| Compound | Symmetry | Case | observed | Method | Result |
|---|---|---|---|---|---|
| rhombohedral Hg2Zn5S5Se2 | R3m, rhombohedral | - | - | r2SCAN meta-GGA | crystallographic density Dx 5.588 g/cm3; mean distance to the closest neighbouring atom 2.378 Å; lattice parameter a 3.962 Å; length of lattice vector c 68.63 Å; mean distance between the mercury site and the 4 closest atoms 2.543 Å |
| orthorhombic Pt10GaPb | Pmmm, orthorhombic | - | - | r2SCAN meta-GGA | crystallographic density Dx 19.51 g/cm3; mean distance to the closest neighbouring atom 2.759 Å; lattice parameter a 3.937 Å; lattice parameter b 4.014 Å; length of lattice vector c 12.00 Å; mean distance between the gallium site and the 12 closest atoms 2.756 Å |
| tetragonal ordered HgS0.8Te0.2 | I-4, tetragonal | - | - | r2SCAN meta-GGA | crystallographic density Dx 7.518 g/cm3; mean distance to the closest neighbouring atom 2.586 Å; lattice parameter a 9.565 Å; length of lattice vector c 6.077 Å; mean distance between the mercury site and the 4 closest atoms 2.629 Å |
| hexagonal LaGe4C4 | P-6m2, hexagonal | - | - | r2SCAN meta-GGA | crystallographic density Dx 4.443 g/cm3; mean distance to the closest neighbouring atom 2.000 Å; lattice parameter a 6.534 Å; length of lattice vector c 4.827 Å; mean distance between the germanium site and the 3 closest atoms 1.887 Å |
| Zn2TlAlCl4 | Cm | - | - | r2SCAN meta-GGA | crystallographic density Dx 3.822 g/cm3; mean distance to the closest neighbouring atom 2.409 Å; lattice parameter a 5.537 Å; lattice parameter b 11.97 Å; length of lattice vector c 6.622 Å; β angle of the conventional unit cell 93.77 ° |
| rhombohedral ordered Na2.5Li0.5Sb0.5As0.5 | R3m, rhombohedral | - | - | HSE06 hybrid DFT | crystallographic density Dx 2.540 g/cm3; mean distance to the closest neighbouring atom 2.858 Å; lattice parameter a 5.179 Å; length of lattice vector c 26.90 Å; average distance from the Na site to its first coordination shell 3.396 Å |
| monoclinic Ba2SbSiAs | P21/m, monoclinic | - | - | r2SCAN meta-GGA | crystallographic density Dx 4.692 g/cm3; mean distance to the closest neighbouring atom 2.741 Å; lattice parameter a 7.738 Å; lattice parameter b 4.604 Å; length of lattice vector c 10.37 Å; β angle of the conventional unit cell 106.8 ° |
| trigonal Ta2NbS6 | P-31m, trigonal | - | - | rev-vdW-DF2 | crystallographic density Dx 6.258 g/cm3; mean distance to the closest neighbouring atom 2.473 Å; lattice parameter a 5.804 Å; length of lattice vector c 5.886 Å; mean distance between the niobium site and the 6 closest atoms 2.485 Å |
| orthorhombic RuW3Ni2Co2Al8 | Fmmm, orthorhombic | - | - | r2SCAN meta-GGA | crystallographic density Dx 8.729 g/cm3; mean distance to the closest neighbouring atom 2.500 Å; lattice parameter a 5.998 Å; lattice parameter b 11.28 Å; length of lattice vector c 12.42 Å; mean distance between the cobalt site and the 14 closest atoms 2.680 Å |
| orthorhombic CoCu | Cmmm, orthorhombic | at 2 GPa | - | DFT (PBEsol) | crystallographic density Dx 9.386 g/cm3; mean distance to the closest neighbouring atom 2.394 Å; closest interatomic contact involving copper 2.394 Å |
| Mn3Co4Ge | Cmmm | - | - | r2SCAN meta-GGA | crystallographic density Dx 8.478 g/cm3; mean distance to the closest neighbouring atom 2.462 Å |
| monoclinic Zr4PtSi4 | C2/m, monoclinic | - | - | r2SCAN meta-GGA | crystallographic density Dx 7.187 g/cm3; mean distance to the closest neighbouring atom 2.556 Å; lattice parameter a 9.901 Å; lattice parameter b 3.803 Å; length of lattice vector c 8.749 Å; β angle of the conventional unit cell 109.4 ° |
| rhombohedral InCuSe | R-3m, rhombohedral | - | - | r2SCAN meta-GGA | crystallographic density Dx 5.844 g/cm3; mean distance to the closest neighbouring atom 2.468 Å; lattice parameter a 6.167 Å; length of lattice vector c 26.64 Å; average distance from the Se site to its first coordination shell 2.271 Å |
| trigonal MgPbZnSe3 | P3m1, trigonal | - | - | r2SCAN meta-GGA | crystallographic density Dx 6.513 g/cm3; mean distance to the closest neighbouring atom 2.771 Å; lattice parameter a 3.970 Å; length of lattice vector c 9.973 Å; mean distance between the lead site and the 6 closest atoms 3.045 Å |
| monoclinic C26H16Se2 | P21/c, monoclinic | - | - | HSE06+D3 | crystallographic density Dx 1.720 g/cm3; mean distance to the closest neighbouring atom 1.190 Å; lattice parameter a 7.287 Å; lattice parameter b 9.488 Å; length of lattice vector c 13.62 Å; β angle of the conventional unit cell 94.38 ° |
| rhombohedral copper aluminum disulfide (CuAlS2) | R3m, rhombohedral | - | CuAlS2 (chalcopyrite, I-42d): density = 3.47 g/cm³ | HSE06 hybrid DFT | crystallographic density Dx 3.861 g/cm3; mean distance to the closest neighbouring atom 2.308 Å; lattice parameter a 3.553 Å; length of lattice vector c 18.25 Å; mean distance between the copper site and the 4 closest atoms 2.349 Å |
| trigonal TiNiAl3 | P3m1, trigonal | - | - | r2SCAN meta-GGA | crystallographic density Dx 3.939 g/cm3; mean distance to the closest neighbouring atom 2.536 Å; lattice parameter a 4.119 Å; length of lattice vector c 5.380 Å; mean distance between the nickel site and the 11 closest atoms 2.630 Å |
| orthorhombic Co2AgNi2Al5 | Amm2, orthorhombic | - | - | DFT (PBEsol) | crystallographic density Dx 6.422 g/cm3; mean distance to the closest neighbouring atom 2.465 Å; lattice parameter a 2.900 Å; lattice parameter b 4.134 Å; length of lattice vector c 20.62 Å; mean distance between the silver site and the 14 closest atoms 2.743 Å |
| tetragonal ordered Hf0.75Zr0.25O2 | P-4m2, tetragonal | - | - | r2SCAN meta-GGA | crystallographic density Dx 9.472 g/cm3; mean distance to the closest neighbouring atom 2.057 Å; lattice parameter a 3.571 Å; length of lattice vector c 10.37 Å; mean distance between the zirconium site and the 8 closest atoms 2.229 Å |
| orthorhombic Zr3NiGe2Si2 | Pmm2, orthorhombic | - | - | r2SCAN meta-GGA | crystallographic density Dx 6.442 g/cm3; mean distance to the closest neighbouring atom 2.560 Å; lattice parameter a 3.810 Å; lattice parameter b 7.065 Å; length of lattice vector c 5.111 Å; average distance from the Zr site to its first coordination shell 2.975 Å |
| TaMn2In | P4/mmm | spins alternating (110) planes | - | DFT (PBEsol) | crystallographic density Dx 11.45 g/cm3; mean distance to the closest neighbouring atom 2.634 Å |
| orthorhombic PbSn2HgS4 | Cmmm, orthorhombic | - | - | r2SCAN meta-GGA | crystallographic density Dx 6.665 g/cm3; mean distance to the closest neighbouring atom 2.855 Å; lattice parameter a 8.120 Å; lattice parameter b 11.64 Å; length of lattice vector c 4.078 Å; mean distance between the sulfur site and the 6 closest atoms 2.889 Å |
| GaBiTe2 | P-1 | - | - | DFT (PBEsol) | crystallographic density Dx 7.511 g/cm3; mean distance to the closest neighbouring atom 2.901 Å; lattice parameter a 4.047 Å; lattice parameter b 7.388 Å; length of lattice vector c 8.366 Å; mean distance between the tellurium site and the 4 closest atoms 2.943 Å |
| orthorhombic Mn5Ni6Si | Immm, orthorhombic | - | - | r2SCAN meta-GGA | crystallographic density Dx 7.497 g/cm3; mean distance to the closest neighbouring atom 2.468 Å; lattice parameter a 3.926 Å; lattice parameter b 6.272 Å; length of lattice vector c 11.78 Å; mean distance between the nickel site and the 8 closest atoms 2.515 Å |